Calculated properties

formula	system	method	remark	result
substitutional W on an Ga site near the amorphous Al2O3/amorphous InGa3Zn2O8 interface	4-coordinated site (all O) in amorphous InGa3Zn2O8, 0.6 Å away from interface 1	HSE06 hybrid DFT	one site in one model; one charge is only metastable; the glass itself may hold the carrier; includes a wider rearrangement of the stack; not converged with the cell's size	(+2/+1) charge transition level above the VBM of amorphous InGa3Zn2O8 3.19 eV; E_c − E(+2/+1), amorphous InGa3Zn2O8 -0.33 eV; (+2/+1) charge transition level above the VBM of amorphous Al2O3 2.94 eV; E_c − E(+2/+1), amorphous Al2O3 2.50 eV
substitutional C on an O site near the amorphous HfO2/amorphous InGa3Zn2O8 interface	6.8 Å into the a-InGa3Zn2O8 from interface 2	HISS	one site in one model; one charge is only metastable; the glass itself may hold the carrier; includes a wider rearrangement of the stack; an unsure charge correction; its depth differs with its charge; the same calculation in HSE06 missed its lab check	(+4/+3) charge transition level above the VBM of amorphous InGa3Zn2O8 3.97 eV